1. NH2/H-terminated Si(100)-(2×1) (one of each per dimer, all NH2 on the same side of the dimer row), reaction NH2* + BuSH → SBu* + NH3 (BuSH = butanethiol), 1.18 nm² cell: optB88-vdW//r2SCAN+rVV10 (remark: r2SCAN+rVV10 missed its lab check on barriers) barrier height measured from the adsorbed state 0.51 eV, transition-state level, with the zero of energy at the separated reactants -0.15 eV
2. α-cristobalite SiO2(101) with a single-silanol surface concentration of 4.9 × 10¹⁴ cm⁻², reaction O-SiH(NMe2)2* + NH2 → O-Si(NMe2)2* + NH3 (hydrogen abstraction by a radical; following O-H* + SiH(NMe2)3 → O-SiH(NMe2)2* + HNMe2; the grafted Si is bonded to one O of the surface), 1.63 nm² cell: r2SCAN+rVV10 (remark: not checked against measurements; depends by tenths of an eV on whether the radical is hydrogen-bonded; depends on whether the radical takes a hydrogen bond) intrinsic activation energy (adsorbed state to transition state) 0.03 eV, energy of the activated complex with the isolated reactants taken as zero -0.32 eV, E(TS) − E(adsorbed products) 0.94 eV, effective activation barrier E_eff (maximum height of any state above any preceding state, desorption included) 0.59 eV
3. hydrogen-covered Si(001) with a (2×1) reconstruction, reaction GeH3SiH3(g) + H* → SiH3* + GeH4(g) (exchange with a surface group; the two bonds swap partners) at a surface Ge atom next to Ge, 2.36 nm² cell: HSE06-D3(BJ)//r2SCAN+rVV10 (remark: not checked against measurements) intrinsic activation energy (adsorbed state to transition state) 2.26 eV, energy of the activated complex with the isolated reactants taken as zero 1.74 eV, E(TS) − E(adsorbed products) 2.37 eV, effective activation barrier E_eff (maximum height of any state above any preceding state, desorption included) 2.26 eV
4. amorphous Al2O3 with 7.2 OH per nm², reaction C3H9OSi* + H2 → C3H10OSi + H* at a full inhibitor layer of hexamethyldisilazane (bound by SiMe3(NHSiMe3) + H* → SiC3H9* + SiC3H11N; 2.7 per nm²), 1.11 nm² cell: rev-vdW-DF2//r2SCAN+rVV10 (remark: r2SCAN+rVV10 missed its lab check on layers' densities and losses; one patch of a glass that a learned potential made; the slab has a lower form) barrier height measured from the adsorbed state 1.67 eV, transition-state level, with the zero of energy at the separated reactants 1.62 eV, reaction energy to the adsorbed products, relative to the separated reactants 0.99 eV, reaction energy from the separated reactants to the separated products 2.08 eV, product desorption energy 1.09 eV
5. bare monoclinic ZrO2(-111), ligand transfer O* + CCl4 → O-CCl3* + Cl*, which hands Cl to a top Zr atom (originally bonded to 6 O), 1.33 nm² cell: RPBE//r2SCAN+rVV10 (remark: not checked against measurements; the barrier may be largely the molecule's release from another site; the ligand ends on another atom; the saddle may be that of another motion) barrier height measured from the adsorbed state 1.31 eV, relative energy of the transition state, with the separated reactants as zero 1.66 eV, Eb,rev 3.02 eV, effective activation energy Ea,eff (largest uphill climb from any state to a later one) 1.66 eV
6. a-Si3N4 slab terminated by NH2 (4.3 nm⁻²) and NH (4.3 nm⁻²), reaction N-H* + SiH3(NSi2H6) → N-SiH2(NSi2H6)* + H2, 1.16 nm² cell: ωB97M-V//r2SCAN+rVV10 (remark: r2SCAN+rVV10 missed its lab check on barriers; a lower path may exist; an unconfirmed saddle; its edge-sharing tetrahedra may be unusually reactive; one patch of a glass that a learned potential made; the slab has a lower form) barrier height measured from the adsorbed state 1.23 eV, transition-state level, with the zero of energy at the separated reactants 0.45 eV
7. bare Mo(110) surface, reaction EtSH → SEt* + H* (by S-H scission; EtSH = ethanethiol), 1.12 nm² cell: rev-vdW-DF2//r2SCAN+rVV10 (remark: r2SCAN+rVV10 missed its lab check on barriers) barrier height measured from the adsorbed state 0.16 eV, transition-state level, with the zero of energy at the separated reactants -1.57 eV
8. Ge(111), with one Cl on each top Ge atom, etch step Cl2(g) → Cl (near the surface, with no covalent bond to it) + Cl (on its neighbour Ge), with the surface's Ge-Ge parted (the first reaction of Cl2 near the Ge-Ge back bond of (*Ge)3GeCl), 1.25 nm² cell: rev-vdW-DF2//r2SCAN+rVV10 (remark: r2SCAN+rVV10 missed its lab check on barriers; another bond may react more easily; its electronic state is in doubt) barrier height measured from the adsorbed state 1.28 eV, relative energy of the transition state, with the separated reactants as zero 1.14 eV, Eb,rev 0.16 eV, effective activation energy Ea,eff (largest uphill climb from any state to a later one) 1.28 eV
9. amorphous HfO2 with 6.7 OH/nm², reaction O-H* + SiMe3(NHSiMe3) → O-SiMe3* + SiMe3(NH2) (SiMe3(NHSiMe3) = hexamethyldisilazane), 1.19 nm² cell: optB88-vdW//r2SCAN+rVV10 (remark: r2SCAN+rVV10 missed its lab check on barriers; a lower path may exist; one patch of a glass that a learned potential made) barrier height measured from the adsorbed state 0.91 eV, transition-state level, with the zero of energy at the separated reactants -0.30 eV
10. amorphous Ta2O5 with 4.7 OH/nm², reaction Mo(C6H6)2 → Mo(C6H6)* + C6H6, 1.27 nm² cell: optB88-vdW//r2SCAN+rVV10 (remark: r2SCAN+rVV10 missed its lab check on barriers; a lower path may exist; a structure isn't fully relaxed; one patch of a glass that a learned potential made; the products lie above the transition state; the slab has a lower form) barrier height measured from the adsorbed state 1.69 eV, transition-state level, with the zero of energy at the separated reactants 0.39 eV
11. bare W(110) surface, reaction SiMe(NMe2)3 → SiMe(NMe2)2* + NMe2* (SiMe(NMe2)3 = tris(dimethylamino)(methyl)silane), 1.13 nm² cell: optB88-vdW//r2SCAN+rVV10 (remark: r2SCAN+rVV10 missed its lab check on barriers) barrier height measured from the adsorbed state 0.11 eV, transition-state level, with the zero of energy at the separated reactants -1.43 eV
12. surface-fluorinated wurtzite ZnO(10-10), θ(F) = 11.9 nm⁻², ligand transfer F* + B(CH3)3 → CH3* + BF(CH3)2, which hands CH3 to a top Zn atom (originally bonded to 4 F and 1 O), 1.34 nm² cell: r2SCAN+rVV10 (remark: this method missed its lab check on barriers; the surface is metastable, as it has a lower form) barrier height measured from the adsorbed state 0.61 eV, relative energy of the transition state, with the separated reactants as zero 0.11 eV, reverse reaction barrier with the products still adsorbed 0.74 eV, max_(i<j) (Ej − Ei) along the reaction path, including desorption 0.62 eV